[rev-vdW-DF2] Ti_Cu in the outermost atomic layer of Cu(111) (remark: this method missed its lab check on pure metals): Ti-for-Cu substitution energy vs. solid titanium and copper = 0.40 eV, energy of the impurity at this site relative to the same kind of site 4.1 Å deep (negative means more stable here) = 0.25 eV
[r²SCAN] amorphous In-Ga-Zn oxide (In:Ga:Zn = 1:1:2), Zn atom (bonded to 4 O; 2.58 Å from the defect) at interstitial H (charge -1; as a hydroxyl; nearest metals Zn at 2.3 Å, Zn at 2.5 Å, Zn at 2.6 Å, In at 2.9 Å and Zn at 2.9 Å) (remark: such values missed their lab check; a learned potential made the glass; it may ionize in a larger cell; metals trap two of the electrons, and in HSE06 such forms are almost never as stable as charge +1; includes a lasting rearrangement of the glass): C_Q(⁶⁷Zn) = -30.5 MHz, asymmetry ηQ of the quadrupole coupling tensor = 0.56
[DD-PBE0 on HSE06 geometries] wurtzite zinc(II) oxide (P63mc), H–Cu complex (H_{i}–Cu_{Zn}), charge +1, spin 1/2, about Cs symmetry, nucleus: O with 1 Cu at 1.90 Å and 3 Zn at 2.02 Å, 1.9 Å from the atom with the most spin: Fermi contact hyperfine coupling a_iso of ¹⁷O = -43.0 MHz, anisotropic ¹⁷O hyperfine coupling constant b (A∥ = a + 2b) = -20.9 MHz, quadrupolar coupling constant χ of oxygen-17 = -3.14 MHz, Voronoi spin population of the atom = 0.120 electrons
[scalar-relativistic LDA] free pair of neutral calcium and silver atoms, ΔE = E_pair − ΣE_atom, lowest electronic state identified (remark: not checked against measurements): interatomic potential at 0.6 Å = 948.6 eV, interatomic potential at 0.7 Å = 545.1 eV, interatomic potential at 0.8 Å = 319.1 eV, interatomic potential at 0.9 Å = 194.6 eV, interatomic potential at 1 Å = 122.9 eV, interatomic potential at 1.1 Å = 79.30 eV
[PBE0-D3(BJ)/SMD//B3LYP-D4 with no outer waters] transformation of the singlet [HfF(OH)4(H2O)]⁻ octahedron into the singlet [HfF(OH)4]⁻ trigonal bipyramid with water as solvent, reaction balanced with liquid water (remark: not checked against measurements): ΔG° at 25 °C = 1.9 kJ mol⁻¹
[HSE06] silicon carbodiimide nitride (Aea2), B at an interstitial site (remark: a lower state may be missing; a further charge may be stable; the carriers may be the host's own; a charge may not be stable; this method missed its lab check): lowest charge state that is stable = -3 e
[rev-vdW-DF2] cyclo[CH2CH2CH2CH2CH] adsorbed on Ni/Si-terminated NiSi(010) (axes b < a < c): q_Bader(ads) = -0.63 e, ΔΦ (after minus before adsorption) at one adsorbate per 1.16 nm² = -0.43 eV, highest unscaled harmonic adsorbate frequency ω_max = 2992 cm-1
[PBE0-D3(BJ)//ωB97X-D3(BJ)] the gas-phase dissociative ionization e⁻ + ScH2(OH) → ScH(OH) + H⁺ + 2 e⁻ (remark: not checked against measurements): thermochemical threshold Eth(0 K) = 16.55 eV